crystal; symmetry; case; theory; remark; result; measured
Nb2Rh; Fmmm; -; TM; -; enthalpy of formation -0.23 eV atom⁻¹; -
trigonal In3AsSb2; P-3m1, no. 164; under uniaxial strain of -0.8% in the [0001] direction; r2SCAN meta-GGA; -; average transverse strain 0.298 %; -
Ni4VSi3; Cmm2; -; RPA@r²SCAN; doubtful: it includes the strain energy of another functional's geometry; enthalpy of formation -0.25 eV atom⁻¹; -
orthorhombic Y4IrTe3; Cmmm, no. 65; atomic ordering with Imma symmetry; PET-OMAD-S (machine-learned potential); -; enthalpy of formation -1.22 eV atom⁻¹; -
monoclinic Bi3SbO2S4; Cm, no. 8; P = 3 GPa; DFT-LDA; -; hole eff. mass (directional harmonic avg.) 1.468 mₑ; -
orthorhombic AlB4N3P2; Fmm2, no. 42; -; r²SCAN+rVV10; -; mean atomic volume 13.2 Å^3/atom; -
orthorhombic LaFeO3; Imma, no. 74; -; vdW-DF2; -; total magnetic moment per atom 0.74 μB per atom; LaFeO3 (orthorhombic perovskite, Pnma): saturation moment per atom = 0.0088 μB (single crystal, in a saturating field, weak ferromagnetic moment of canted antiferromagnet, bulk)
trigonal SnSeTe; P3m1, no. 156; -; rev-vdW-DF2; -; enthalpy of formation -0.19 eV atom⁻¹; -
monoclinic Ag2MgSnSTe3; Cc, no. 9; in the Ag2CdSnSTe3 lattice; PET-OMAD-S (machine-learned potential); -; bulk elastic modulus 39 GPa; -
orthorhombic Sc2TiN3; Cmmm, no. 65; -; GGA-PBEsol; -; bulk elastic modulus 239 GPa; -
rhombohedral Nb6Fe7; R-3m, no. 166; -; PBEsol+DMFT; -; "largest persistent d-electron local moment in the paramagnet 0.677 μ_B; maximum short-time (τ = 0) d-shell moment 1.919 μ_B; quasiparticle mass enhancement factor m*/mb 1.679"; -
CuCo5; Cmmm; -; PET-OMat-S (machine-learned potential); without LO-TO splitting; highest optical phonon frequency at Γ 257 1/cm; -
tetragonal Rb2VSeCl5; I4mm, no. 107; in the Rb2NbSeCl5 lattice; GGA-PBEsol; -; "strong-absorption onset (α = 10 μm⁻¹) 1.503 eV; reflectance R at λ = 589 nm 34.53 %; 589 nm refractive index 1.835; absorption index k at 589 nm 1.782; 193 nm refractive index 1.507; absorption index k at 193 nm 0.312"; -
tetragonal RuIn3; P4_2/mnm, no. 136; under uniaxial strain of -1.6% in the [100] direction; GGA-PBEsol; -; "total energy per atom referenced to zero strain 2.218 meV per atom; applied uniaxial stress (σ > 0 for tension) -1.956 GPa"; -
GeSn3TeSe3; Imma; Imma order with 50% unlike pairs; PET-OMAD-S (machine-learned potential); -; bulk elastic modulus 56 GPa; -
ZrTiSe2H2Br2; R3m; -; HSE06+D3; -; calculated band gap 1.98 eV; -
trigonal Nb3Co2NiSi3; P3m1, no. 156; under uniaxial strain of +2% in the [0001] direction; optB88-vdW; -; mean density of states in a window of roughly ±0.2 eV centred on EF 0.395 states/eV per atom; -
orthorhombic LaSeCl; Pmmn, no. 59; in the YSeCl lattice; rev-vdW-DF2; doubtful; hole eff. mass (directional harmonic avg.) 0.552 mₑ; -
monoclinic CoGe; C2/m; -; rVV10; -; mean atomic volume 13.7 Å^3/atom; -
tetragonal Sc5RhPd4; P4/mmm, no. 123; -; optB86b-vdW; doubtful: it includes the strain energy of another functional's geometry; enthalpy of formation -0.93 eV atom⁻¹; -
orthorhombic InGa4P4Sb; Imm2, no. 44; (001) in-plane biaxial strain of -1%; HSE06 hybrid DFT; -; mean atomic volume 22.5 Å^3/atom; -
AlAuB4; P6/mmm; -; GGA-PBEsol; -; mean density of states in a window of roughly ±0.2 eV centred on EF 0.139 states/eV per atom; -
triclinic MgCdZnSe2S; P1, no. 1; 56% unlike-species pairs, P1 ordering; HSE06 hybrid DFT; -; mean atomic volume 24.8 Å^3/atom; -
orthorhombic Y3NbO7; Cmcm, no. 63; ε_biax = +2.4% in the (001) plane, all other strains zero; HSE06 hybrid DFT; -; calculated band gap 4.42 eV; -
monoclinic Ti6AlGa2N3; C2/m, no. 12; -; HSE06 hybrid DFT; -; mean atomic volume 12.9 Å^3/atom; -
monoclinic SnGeSTe; Pm, no. 6; under uniaxial strain of -1.5% in the [010] direction; HSE06 hybrid DFT; -; average electron effective mass 0.29 mₑ; -
tetragonal Ru2Ni3PtAl6; P4/mmm, no. 123; -; PET-OMat-S (machine-learned potential); -; mean atomic volume 13.0 Å^3/atom; -
FrKMnF5; Pmmm; +3.6% shear strain between [001] and [100]; HSE06 hybrid DFT; doubtful; average electron effective mass 8.33 mₑ; -
monoclinic CoNiSi2; P2_1, no. 4; (010) in-plane biaxial strain of +2.4%; GGA-PBEsol; -; "total energy per atom referenced to zero strain 13.19 meV per atom; average of the two in-plane principal stresses (tension taken as positive) 8.083 GPa"; -
monoclinic Al5BNP3As2; Pm, no. 6; (100) in-plane biaxial strain of +2%; WC; doubtful: the gap is so narrow that the bands may be crossed or inverted; calculated band gap 0.05 eV; -
orthorhombic Rh3Zn; Imm2, no. 44; -; r2SCAN meta-GGA; -; longest Zn bond length in the first coordination shell 2.725 angstrom; -
hexagonal Ca5Ir3S12; P-62m, no. 189; under uniaxial strain of -0.8% in the [1-100] direction; r2SCAN meta-GGA; -; mean atomic volume 20.3 Å^3/atom; -